Computed values

Calculations on the point defect Va_V⁰ in VLiF₄ (Cmmm, #65) (24 atoms/cell) with DFT (PBEsol) yield an average outward displacement of the defect's nearest neighbors of 0.252 Å and a maximum host-atom displacement Δr_max of 0.396 Å.
With r2SCAN meta-GGA, we obtain for the point defect v_O⁰ (next to 2 Hf and 1 Nb) in NbHfO₄ (P-42₁m, #113) (24 atoms/cell) an average outward displacement of the defect's nearest neighbors of -0.131 Å and a maximum host-atom displacement Δr_max of 0.308 Å.
Calculations on a neutral Zr vacancy (site 3 of 3) in Zr5CN4 (Immm) (30-atom cell) with r2SCAN meta-GGA yield an average outward displacement of the defect's nearest neighbors of 0.114 Å and a maximum host-atom displacement Δr_max of 0.135 Å.
Calculations on a neutral Pd vacancy in PdAg2F5 (P-1) (32-atom cell) with r2SCAN meta-GGA yield an average outward displacement of the defect's nearest neighbors of 0.384 Å and a maximum host-atom displacement Δr_max of 0.966 Å.
Calculations on the point defect Cr_Co⁰ in CoCrTi₂ (Fm-3m, #225) (32 atoms/cell) with DFT (PBEsol) yield an average outward displacement of the defect's nearest neighbors of 0.026 Å and a maximum host-atom displacement Δr_max of 0.026 Å.
With r2SCAN meta-GGA, we obtain for the point defect v_Cu⁰ (site 3 of 3) in Cu₃IrMg₄ (P4/mmm, #123) (32 atoms/cell) an average outward displacement of the defect's nearest neighbors of -0.019 Å and a maximum host-atom displacement Δr_max of 0.072 Å.
With r2SCAN meta-GGA, we obtain for a neutral Ir vacancy (site 2 of 2) in Ti2Ir2CoCuAl2 (P-4m2) (32-atom cell) an average outward displacement of the defect's nearest neighbors of -0.044 Å and a maximum host-atom displacement Δr_max of 0.055 Å.
Calculations on a neutral Ta-on-Mo antisite in Ta7Mo (P2/m) (32-atom cell) with r2SCAN meta-GGA yield an average outward displacement of the defect's nearest neighbors of 0.046 Å and a maximum host-atom displacement Δr_max of 0.064 Å.
With r2SCAN meta-GGA, we obtain for the point defect v_Y⁰ in Zn₃YMg₃ (P6₃/m, #176) (28 atoms/cell) an average outward displacement of the defect's nearest neighbors of -0.273 Å and a maximum host-atom displacement Δr_max of 0.407 Å.
Calculations on the point defect v_Sc⁰ (10-fold site) in BiSc₂O (P4/nmm, #129) (32 atoms/cell) with r2SCAN meta-GGA yield an average outward displacement of the defect's nearest neighbors of 0.188 Å and a maximum host-atom displacement Δr_max of 0.188 Å.
Calculations on the point defect v_N⁰ in CoScBN (P4/nmm, #129) (32 atoms/cell) with DFT (PBEsol) yield an average outward displacement of the defect's nearest neighbors of -0.052 Å and a maximum host-atom displacement Δr_max of 0.154 Å.
Calculations on the point defect Ti_Ni⁰ in Ni₄Ti₃Si₄ (C2/m, #12) (33 atoms/cell) with r2SCAN meta-GGA yield an average outward displacement of the defect's nearest neighbors of 0.052 Å and a maximum host-atom displacement Δr_max of 0.209 Å.
With r2SCAN meta-GGA, we obtain for a neutral Au vacancy in Au2In6Sn (P-3m1) (36-atom cell) an average outward displacement of the defect's nearest neighbors of -0.149 Å and a maximum host-atom displacement Δr_max of 0.238 Å.
With r2SCAN meta-GGA, we obtain for the point defect I_Br⁰ in SnCs₂Br₄I₂ (I4/mmm, #139) (36 atoms/cell) an average outward displacement of the defect's nearest neighbors of 0.059 Å and a maximum host-atom displacement Δr_max of 0.063 Å.
With r2SCAN meta-GGA, we obtain for the point defect v_As⁰ (site 1 of 3) in GaIn₆P₄As₃ (Cm, #8) (28 atoms/cell) an average outward displacement of the defect's nearest neighbors of -0.185 Å and a maximum host-atom displacement Δr_max of 0.499 Å.
Calculations on the point defect v_Se⁰ (site 4 of 4) in HgCd₅Se₄Te₂ (Cm, #8) (36 atoms/cell) with HSE06 hybrid DFT yield an average outward displacement of the defect's nearest neighbors of -0.014 Å and a maximum host-atom displacement Δr_max of 0.729 Å.
Calculations on a neutral Ag-on-Cu antisite in TiAgCu4 (F-43m) (24-atom cell) with r2SCAN meta-GGA yield an average outward displacement of the defect's nearest neighbors of 0.067 Å and a maximum host-atom displacement Δr_max of 0.076 Å.
Calculations on the point defect v_Mg⁰ (next to 2 Ga and 10 Mg) in GaCrMg₁₄ (P-6m2, #187) (32 atoms/cell) with r2SCAN meta-GGA yield an average outward displacement of the defect's nearest neighbors of -0.042 Å and a maximum host-atom displacement Δr_max of 0.164 Å.
With r2SCAN meta-GGA, we obtain for the point defect v_P⁰ (next to 4 Ga) in Ga₃InP₂As₂ (Amm2, #38) (32 atoms/cell) an average outward displacement of the defect's nearest neighbors of -0.031 Å and a maximum host-atom displacement Δr_max of 0.585 Å.
With DFT (PBEsol), we obtain for the point defect v_Cr⁰ (site 3 of 5) in Cr₅NbTa₂N₄ (P4mm, #99) (48 atoms/cell) (remark: doubtful) an average outward displacement of the defect's nearest neighbors of -0.015 Å and a maximum host-atom displacement Δr_max of 0.096 Å.
With r2SCAN meta-GGA, we obtain for the point defect Cr_Ga⁰ in GaCr₃V₄ (P4/mmm, #123) (32 atoms/cell) an average outward displacement of the defect's nearest neighbors of -0.068 Å and a maximum host-atom displacement Δr_max of 0.070 Å.
With r2SCAN meta-GGA, we obtain for a neutral Zn-on-Mg antisite (next to 8 Mg and 2 Zn) in BaMg11Zn (P-1) (26-atom cell) an average outward displacement of the defect's nearest neighbors of -0.077 Å and a maximum host-atom displacement Δr_max of 0.108 Å.
With r2SCAN meta-GGA, we obtain for the point defect v_O⁰ (next to 1 Mg and 5 Zn) in ordered Mg₀.₅Zn₀.₅O (P2/m, #10) (32 atoms/cell) an average outward displacement of the defect's nearest neighbors of -0.069 Å and a maximum host-atom displacement Δr_max of 0.388 Å.
With r2SCAN meta-GGA, we obtain for the point defect v_Ir⁰ (next to 10 Ir and 2 Mo) in Ir₇Mo (Fm-3m, #225) (32 atoms/cell) an average outward displacement of the defect's nearest neighbors of -0.027 Å and a maximum host-atom displacement Δr_max of 0.095 Å.
Calculations on the point defect v_Na⁰ in UNa₄O₅ (I4/m, #87) (40 atoms/cell) with DFT (PBEsol) yield an average outward displacement of the defect's nearest neighbors of 0.102 Å and a maximum host-atom displacement Δr_max of 0.155 Å.
Calculations on a neutral V vacancy in Ta2VO6 (C2/m) (36-atom cell) with HSE06 hybrid DFT yield an average outward displacement of the defect's nearest neighbors of 0.326 Å and a maximum host-atom displacement Δr_max of 0.515 Å.
Calculations on the point defect v_Zn⁰ (site 1 of 2) in ordered Zr₂.₅Ti₀.₅Zn₂ (P4/mmm, #123) (40 atoms/cell) with r2SCAN meta-GGA yield an average outward displacement of the defect's nearest neighbors of -0.075 Å and a maximum host-atom displacement Δr_max of 0.090 Å.
With HSE06 hybrid DFT, we obtain for the point defect v_O⁰ (site 3 of 3) in α-BiSeO₃Cl (24 atoms/cell) an average outward displacement of the defect's nearest neighbors of -0.104 Å and a maximum host-atom displacement Δr_max of 0.341 Å.
Calculations on a neutral K vacancy (6-fold site) in K3Pt2O4 (Cmcm) (36-atom cell) with r2SCAN meta-GGA yield an average outward displacement of the defect's nearest neighbors of 0.112 Å and a maximum host-atom displacement Δr_max of 0.269 Å.
Calculations on the point defect v_As⁰ (next to 2 Al and 2 In) in AlGa₂InAs₄ (Pmm2, #25) (32 atoms/cell) with r2SCAN meta-GGA yield an average outward displacement of the defect's nearest neighbors of -0.192 Å and a maximum host-atom displacement Δr_max of 0.567 Å.
Calculations on the point defect v_K⁰ in MnKF₂Cl₂ (C2/m, #12) (24 atoms/cell) with r2SCAN meta-GGA (remark: not the ground state) yield an average outward displacement of the defect's nearest neighbors of 0.045 Å and a maximum host-atom displacement Δr_max of 0.226 Å.
Calculations on the point defect v_Ir⁰ (site 1 of 2) in PdIrRu (P3m1, #156) (54 atoms/cell) with r2SCAN meta-GGA yield an average outward displacement of the defect's nearest neighbors of -0.035 Å and a maximum host-atom displacement Δr_max of 0.071 Å.